1. Ru(0001), with a quarter layer of O in hcp hollows (2×2), surface Ru atom (bonded to 9 Ru, and to Mo of the adsorbate; 1.1 Å below the adsorbate-free surface's top heavy atom) beside intact adsorbed Mo(C6H6)2, coverage 0.99 per nm²: PBEsol ΔSCF on r2SCAN+rVV10 geometries (remark: its lab check passed, but had no case like this; partly dissociated, with a bond stretched by over 18%; at best metastable, as a reacted form is lower; a bond of the surface opens) Ru 3d5/2 BE (vs. E_F, one-point calibration to experiment) 279.97 eV, ΔBE(Ru 3d5/2) vs. the substrate peak -0.02 eV